Computed values

PBEsol gives Ag3Mg8Al3S14 (P21) (compare: mixture) a PBEsol equilibrium volume of 22.01 Å^3/atom and a PBEsol formation enthalpy ΔHf at 0 K of -1.127 eV atom⁻¹.